Y2GeSiO7 in Cm, +2% uniaxial strain along [001], other dimensions held by PBEsol -> energy relative to the unstrained cell 2.673 meV/atom, uniaxial stress, positive in tension 3.561 GPa
Zr2Ti2CoPt in C2/m, #12, +2% biaxial strain in the (100) plane by EAM (force field) -> energy relative to the unstrained cell 6.501 meV/atom, mean in-plane stress, positive in tension 2.876 GPa